Simulation summary

ordered Cd₀.₈Zn₀.₂Se₀.₂Te₀.₈ [I-4m2] by r²SCAN (remark: without LO-TO splitting) -> top zone-centre optical mode 182 cm-1
AlB₄N₄P [R3m], applied [11-20]–[1-100] shear of +2.4% by GGA-PBEsol (remark: without LO-TO splitting) -> top zone-centre optical mode 1110 cm-1